[r2SCAN+rVV10 shifted to the HSE06 gap] Na₂MgSn₂Se₆ (C2/m): refractive index at long wavelengths = 2.61, electronic permittivity = 6.79, refractive index at 589 nm = 3.03, birefringence at long wavelengths = 0.221, birefringence at 589 nm = 0.499, onset of direct absorption at 1 per μm = 2.05 eV
[r2SCAN shifted to the HSE06 gap] Sr₄RhNbO₈ (Cmmm): refractive index at long wavelengths = 2.10, electronic permittivity = 4.42, refractive index at 589 nm = 2.17, birefringence at long wavelengths = 0.051, birefringence at 589 nm = 0.070, Abbe number = 23
[r2SCAN shifted to the HSE06 gap] Fr₄KLiGa₂F₁₂ (R3̄m): refractive index at long wavelengths = 1.53, electronic permittivity = 2.33, refractive index at 589 nm = 1.53, birefringence at long wavelengths = 0.000, birefringence at 589 nm = 0.000, Abbe number = 90
[r2SCAN shifted to the HSE06 gap] TlMgRuF₆ (Cm): refractive index at long wavelengths = 1.66, electronic permittivity = 2.75, refractive index at 589 nm = 1.71, birefringence at long wavelengths = 0.139, birefringence at 589 nm = 0.213, onset of direct absorption at 1 per μm = 2.68 eV
[r2SCAN+U shifted to the HSE06 gap] Ba₂NiTe₄O₁₀Cl₂ (P1̄): refractive index at long wavelengths = 1.93, electronic permittivity = 3.73, refractive index at 589 nm = 1.98, birefringence at long wavelengths = 0.150, birefringence at 589 nm = 0.167, Abbe number = 29
[r2SCAN shifted to the HSE06 gap] DyMo₂SbO₉ (C2/c): refractive index at long wavelengths = 2.04, electronic permittivity = 4.18, refractive index at 589 nm = 2.10, birefringence at long wavelengths = 0.035, birefringence at 589 nm = 0.041, Abbe number = 24
[r2SCAN+U+rVV10 shifted to the HSE06 gap] CsSrTiI₆ (P1): refractive index at long wavelengths = 2.04, electronic permittivity = 4.16, refractive index at 589 nm = 2.16, birefringence at long wavelengths = 0.057, birefringence at 589 nm = 0.078, onset of direct absorption at 1 per μm = 2.55 eV
[r2SCAN shifted to the HSE06 gap+SOC] ZnTe: refractive index at long wavelengths = 2.73, electronic permittivity = 7.45, refractive index at 589 nm = 3.06, onset of direct absorption at 1 per μm = 2.14 eV, calculated onset above band gap = 0.09 eV, onset of direct absorption at 10 per μm = 3.18 eV; vs experiment: refractive index = 3.01 (cubic, point group -43m, single crystal, at 616 nm), electronic permittivity = 7.3 (optical dielectric constant)
[r2SCAN shifted to the HSE06 gap] Sr₅VN₅ (Pbcm): refractive index at long wavelengths = 2.39, electronic permittivity = 5.73, refractive index at 589 nm = 2.60, birefringence at long wavelengths = 0.041, birefringence at 589 nm = 0.049, onset of direct absorption at 1 per μm = 2.73 eV
[r2SCAN+rVV10 shifted to the HSE06 gap] RbTl2YCl6 (R3): refractive index at long wavelengths = 1.79, electronic permittivity = 3.22, refractive index at 589 nm = 1.83, birefringence at long wavelengths = 0.028, birefringence at 589 nm = 0.031, Abbe number = 29
[r2SCAN shifted to the HSE06 gap+SOC] Rb₄SrU₃S₁₂ (Im3̄m): refractive index at long wavelengths = 2.94, electronic permittivity = 8.65, refractive index at 589 nm = 2.54, onset of direct absorption at 1 per μm = 1.05 eV, calculated onset above band gap = 0.04 eV, onset of direct absorption at 10 per μm = 1.15 eV
[r2SCAN+rVV10 shifted to the HSE06 gap] Li2PbThBr8 (P-1): refractive index at long wavelengths = 1.92, electronic permittivity = 3.67, refractive index at 589 nm = 1.97, birefringence at long wavelengths = 0.078, birefringence at 589 nm = 0.091, Abbe number = 23
[r2SCAN+rVV10 shifted to the HSE06 gap] CuOsCl₆ (C2/m): refractive index at long wavelengths = 2.17, electronic permittivity = 4.70, refractive index at 589 nm = 2.29, birefringence at long wavelengths = 0.186, birefringence at 589 nm = 0.387, onset of direct absorption at 1 per μm = 1.76 eV
[r2SCAN shifted to the HSE06 gap] HoYO₂Te (P2₁/m): refractive index at long wavelengths = 2.36, electronic permittivity = 5.58, refractive index at 589 nm = 2.49, birefringence at long wavelengths = 0.131, birefringence at 589 nm = 0.177, Abbe number = 14
[r2SCAN shifted to the HSE06 gap+SOC] Hg₂GeTe₄ (I4̄): refractive index at long wavelengths = 3.62, electronic permittivity = 13.1, refractive index at 589 nm = 3.95, birefringence at long wavelengths = 0.096, birefringence at 589 nm = 0.079, onset of direct absorption at 1 per μm = 0.55 eV
[r2SCAN shifted to the HSE06 gap] PdPtS2 (Pmna): refractive index at long wavelengths = 3.35, electronic permittivity = 11.2, refractive index at 589 nm = 4.07, birefringence at long wavelengths = 0.719, birefringence at 589 nm = 1.485, onset of direct absorption at 1 per μm = 1.43 eV
[r2SCAN shifted to the HSE06 gap] NaIn₂F₇ (Cmmm): refractive index at long wavelengths = 1.44, electronic permittivity = 2.07, refractive index at 589 nm = 1.45, birefringence at long wavelengths = 0.009, birefringence at 589 nm = 0.010, Abbe number = 73
[r2SCAN+rVV10 shifted to the HSE06 gap] LiI·2H₂O (P1̄): refractive index at long wavelengths = 1.73, electronic permittivity = 3.00, refractive index at 589 nm = 1.77, birefringence at long wavelengths = 0.041, birefringence at 589 nm = 0.047, Abbe number = 31
[r2SCAN+U shifted to the HSE06 gap] Cs₃Mn₃V₄O₁₆ (P1̄): refractive index at long wavelengths = 1.93, electronic permittivity = 3.71, refractive index at 589 nm = 1.99, birefringence at long wavelengths = 0.131, birefringence at 589 nm = 0.151, onset of direct absorption at 1 per μm = 2.92 eV
[r2SCAN+rVV10 shifted to the HSE06 gap] K₃Ba₂UTe₆ (C2/m): refractive index at long wavelengths = 2.47, electronic permittivity = 6.08, refractive index at 589 nm = 2.50, birefringence at long wavelengths = 0.110, birefringence at 589 nm = 0.227, onset of direct absorption at 1 per μm = 1.44 eV
[r2SCAN shifted to the HSE06 gap] arsenopyrite-type RuSbTe (P2₁/c): refractive index at long wavelengths = 4.23, electronic permittivity = 17.9, refractive index at 589 nm = 5.03, birefringence at long wavelengths = 0.167, birefringence at 589 nm = 0.785, onset of direct absorption at 1 per μm = 1.46 eV
[r2SCAN shifted to the HSE06 gap] RaSiN₂ (Cmce): refractive index at long wavelengths = 2.18, electronic permittivity = 4.75, refractive index at 589 nm = 2.24, birefringence at long wavelengths = 0.020, birefringence at 589 nm = 0.022, Abbe number = 26
[r2SCAN shifted to the HSE06 gap] LiTlGeF₆ (P312): refractive index at long wavelengths = 1.53, electronic permittivity = 2.33, refractive index at 589 nm = 1.54, birefringence at long wavelengths = 0.006, birefringence at 589 nm = 0.005, Abbe number = 46
[r2SCAN shifted to the HSE06 gap] NaBrF₆ (R3̄): refractive index at long wavelengths = 1.70, electronic permittivity = 2.88, refractive index at 589 nm = 1.74, birefringence at long wavelengths = 0.002, birefringence at 589 nm = 0.001, Abbe number = 22